rev-vdW-DF2 predicts that Al(CH₃)₂(a) + RhF₆(a) → Al(CH₃)₂F(a) + RhF₅(a) on a Rh(111) surface (remark: the saddle is only one stage's, and another may be higher; DFT didn't follow the whole path) has a Rh-F distance in the transition state (breaking bond) of 2.07 Å, a Al-F distance in the transition state (forming bond) of 3.08 Å, a magnitude of the transition state's imaginary frequency (rigid slab) of 75 cm-1, a net Bader charge on the adsorbate in the transition state of -0.67 e and a zero-point correction to the forward barrier of -0.04 eV.
r2SCAN ΔSCF gives the nearest metal to an H on metal at interstitial H (charge -1) in amorphous InGaZnO4 of low density (4.75 g/cm³) (remark: not checked against measurements; a learned potential made the glass; without the cell's charged background, about 0.2 eV higher per unit of positive charge; some sites aren't minima in HSE06; some sites include a lasting rearrangement of the glass; most sites probably have a lower form) a core-level Ga 2p binding-energy shift (relative to its element's mean in the defect-free film, mean over 15 sites where that is Ga) of -0.29 eV, a core-level Ga 2p binding-energy shift (relative to its element's mean in the defect-free film, lowest of 15 sites where that is Ga) of -0.73 eV, a core-level Ga 2p binding-energy shift (relative to its element's mean in the defect-free film, highest of 15 sites where that is Ga) of -0.02 eV, a core-level Ga 2p binding-energy shift (relative to its element's mean in the defect-free film, mean over the 11 sites where it's bonded to 3 O and 1 H) of -0.29 eV, a core-level Ga 2p binding-energy shift (relative to its element's mean in the defect-free film, mean over the 4 sites where it's bonded to 4 O and 1 H) of -0.30 eV and a core-level In 3d binding-energy shift (relative to its element's mean in the defect-free film, mean over 10 sites where that is In) of -0.19 eV.
rev-vdW-DF2 gives Zr(NMe2)4 adsorbed on W(110), with half a layer of O in threefold hollows (2×1) (molecular adsorbate, areal density 0.88 nm⁻²) (remark: not checked against measurements; partly dissociated, with a bond stretched by over 18%) an adsorption energy (negative if bound) of -2.58 eV.
r2SCAN+rVV10//rev-vdW-DF2 gives ring-C6 adsorbed on Al-terminated Al3Ta(110) (ring-C6: a ring of bare carbon atoms) (remark: the same calculation in rev-vdW-DF2 missed its lab check) a formation energy (against CH4(g) and H2(g)) of 13.43 eV.